Simulation summary

Formula; Symmetry; System; Theory; Remark; Calculated band gap [eV]; experiment
In4TeSeS2; P3m1; -; PBE0; -; 1.66; -
ordered In0.75Ga0.25Te0.25Se0.75; P3m1; (0001) biaxial strain, ε = +1.2%; HSE; doubtful: the step to a band edge, which was taken from another method's bands, may not hold here; 0.46; -
anti-CdCl2-type cesium oxide; -; under an applied pressure of 4 GPa; HSE06@PBE; -; 3.18; Cs2O (R-3m) at ambient pressure: band gap = 2.0 eV
In2AlBZrO6; R3m; -; r²SCAN; -; 2.74; -
NaTlZn2F6; Pmm2; under an applied pressure of 5 GPa; HSE06@PBE; -; 5.20; -
hexagonal lithium zinc antimonide; P6_3mc; -; r²SCAN; -; 0.81; -
LiHfZr2; Pmm2; +1.5% [001] uniaxial strain; PW91; -; 0.00; -
LuBiAl2O6; P4/mmm; -; HSE06@PBE; -; 4.40; -
3R-tungsten diselenide; -; -; RPBE; -; 1.05; WSe2 (2H): band gap = 1.2 eV (bulk)
In3GaNAs3; Pm; -; DFT-LDA; -; 0.00; -
Sc2ZrN2S2; P-6m2; lattice parameters set to Lu2ZrN2S2 values; RPBE; -; 0.71; -
RuIr; Pm-3m; -; DFT-LDA; -; 0.00; -